WTiSiGe (space group Pmm2), neutral Ge vacancy (next to 2 Ge, 4 Si, 4 Ti and 2 W), 32-atom cell, from the pure elements / PBEsol / formation energy: 2.35 eV
TiNbGe2 (space group Cmmm), (010) surface, 9.4 Å film / PBE (remark: doubtful: it includes the strain energy of another functional's geometry) / surface energy: 1.02 J/m²
AsGaInN (space group #160), (11-20) slab, d_slab = 5.4 Å / LDA / ionization energy: 4.88 eV
Pt3S3Se2Te (space group #8), point defect Se_{S} (q = 0) (site 1 of 3), supercell size: 27 atoms, reference: pure elements / PBE+D3(BJ) / formation energy: 0.08 eV
Pb2CGe (space group R3m), (11-20) surface, 4.1 Å film / PBEsol / electron affinity: 4.00 eV
orthorhombic AgCl2Cs, (0 0 1) slab, d_slab = 11.6 Å / PBE / surface energy: 0.11 J/m²
AlGaSe3 (space group #155) / PBE / bulk modulus: 69 GPa
ordered Al0.5In0.5N (space group #166), (11-20) slab, d_slab = 7.6 Å / LDA / work function: 4.59 eV
K4Br3Cl (space group Im-3m), S substituting for Br, 1 in 12 / PBEsol / substitution energy: 3.11 eV
NbWSe2Te2 (space group P-6m2) / PBE+D3(BJ) (remark: doubtful) / density of states within about 0.4 eV of the Fermi level: 0.506 states/eV per atom
Co2Fe2MnNi7 (space group #10) / PBEsol / volume: 10.6 Å³ per atom
CGaTa2 MAX phase (space group #194), (10-10) slab, d_slab = 5.4 Å / PBEsol / density of states within about 0.2 eV of the Fermi level: 0.453 states/eV per atom
Al4CuRu (space group #97), (1 0 0) slab, d_slab = 8.9 Å / r2SCAN / mean distance to the nearest neighbour: 2.507 Å / distance between the film's outermost nuclei: 7.226 Å / shortest distance between two atoms: 2.473 Å
HfMo2TiO8 (space group P2/m) / SevenNet-0 (machine-learned potential) / highest zone-centre vibration of the computed cell: 733.6 cm⁻¹
MnP-type GePt, (1 0 0) slab, d_slab = 11.5 Å / r²SCAN+rVV10 / work function: 4.99 eV
Co5Ru (space group #10) / r2SCAN / magnetic moment: 1.70 μB per atom